Computed values

[HSE06 ΔSCF] HfO2/SiO2 on Si(001), Hf atom (bonded to 4 O at 1.99 to 2.30 Å and 1 Hf at 3.37 Å; 1.8 Å from the defect's centre; 4.6 Å into the amorphous HfO2 from the SiO2/HfO2 interface nearest the channel's upper face) at an O vacancy (charge 0; 4.5 Å into the amorphous HfO2 from the SiO2/HfO2 interface nearest the channel's upper face) in a stack (remark: atoms' shifts narrowly missed their lab check; one small model of the interface; a final state kept from drawing electrons into an empty level; the frozen core made Hf's shifts 21% too large in test molecules): core-level Hf 4f binding-energy shift (relative to the mean line inside the amorphous HfO2 without the defect) = -0.85 eV
[PBEsol ΔSCF on r2SCAN geometries] TiN(001)/HfO2(010)/TiN(001) heterostructure with HfO2 in the monoclinic phase, Hf atom (bonded to 6 O at 2.00 to 2.36 Å and 1 N at 2.64 Å; 2.5 Å from the defect's centre; 2.8 Å into the monoclinic HfO2(010) from the electrode's outer plane) at an O vacancy (4.4 Å into the monoclinic HfO2(010) from the electrode's outer plane) in a stack (remark: atoms' shifts narrowly missed their lab check; one small model of the interface; the stack has a lower, rebuilt form; without the defect, a final state screened by an electron from the metal, up to 1 eV under the poorly screened one; the frozen core made Hf's shifts 21% too large in test molecules): core-level Hf 4f binding-energy shift (relative to the same atom without the defect) = -0.39 eV, initial-state part of the Hf 4f shift (relative to the same atom without the defect) = -0.30 eV, final-state (screening) part of the Hf 4f shift (relative to the same atom without the defect) = -0.09 eV